First-principles data

Within DFT-r2SCAN, the (10-10) surface of PtCu2 [P-3m1] (6.9 Å film) is found to have a N(E) within ~0.2 eV of EF of 0.545 states/eV per atom. Within DFT-r2SCAN, a (110) film of ScPt (≈14 Å thick, Pt → Ir substitution at the outermost Pt sites) is found to have a N(E) within ~0.2 eV of EF of 0.555 states/eV per atom. Within HSEsol, a sheet of Ti2SbTe2 [R-3m] (2-layer-thick film) is found to have a N(E) within ~0.2 eV of EF of 0.430 states/eV per atom. Within optPBE-vdW, a (100) slab of TiWSi4 [C2/m] (t_film = 13.6 Å) is found to have a N(E) within ~0.2 eV of EF of 0.531 states/eV per atom. A (110) film of BaSrIn (≈14 Å thick, Ba → La substitution at the outermost Ba sites) was studied in TASK, where its N(E) within ~0.2 eV of EF equals 1.133 states/eV per atom. CaNi2Cu4 [I4/mmm] was studied in DFT-r2SCAN, where its N(E) within ~0.2 eV of EF equals 0.542 states/eV per atom. Within DFT-PBEsol, a (10-10) slab of Mg5Bi [R32] (t_film = 8.0 Å) is found to have a N(E) within ~0.2 eV of EF of 0.436 states/eV per atom. Pt3Te2 [R32] was studied in SCAN+rVV10, where its N(E) within ~0.2 eV of EF equals 0.313 states/eV per atom. The (100) surface of W7Ag [Cmmm] (7.9 Å film) was studied in rev-vdW-DF2, where its N(E) within ~0.2 eV of EF equals 0.762 states/eV per atom. Within DFT-HSE06, Sc3As2Se [Immm] is found to have a N(E) within ~0.2 eV of EF of 0.253 states/eV per atom. YZr2Ga [Cmcm] was studied in HSE12s, where its N(E) within ~0.2 eV of EF equals 0.952 states/eV per atom. A (010) slab of VCr [Cmmm] (t_film = 6.2 Å) was studied in r²SCAN+rVV10, where its N(E) within ~0.2 eV of EF equals 1.145 states/eV per atom.